DFT results

| Crystal | System | Functional | Remark | Δ_rE for separately adsorbed species [eV] |
|---|---|---|---|---|
| the reaction HI* + Br* → HBr* + I* on Mo(110) precovered with 6.2 I per nm² | 1.12 nm² cell | optB88-vdW//rev-vdW-DF2 | not checked against measurements | -0.04 |
| the reaction CH3CH2CH2* → CH3CHCH2* + H* on Ru(10-11) | - | optB88-vdW//rev-vdW-DF2 | not checked against measurements | -0.46 |